{"formula": "SiH2 adsorbed on TiN(111), with a full layer of NH in the places of the next N", "case": "coverage 1.08 per nm², intact", "xc": "RPBE", "remark": "an idealized termination", "shortest bond from adsorbate Si to surface N [Å]": 1.75}
{"formula": "SiH₂Cl₂/β-Mo₂N(001) (clean surface)", "case": "coverage 0.69 per nm², intact", "xc": "vdW-DF2", "remark": "the slab relaxes otherwise than in r2SCAN+rVV10; the surface is metastable, as it has a lower form; at best metastable, as a reacted form is lower in r2SCAN+rVV10", "shortest bond from adsorbate Si to surface N [Å]": 1.76}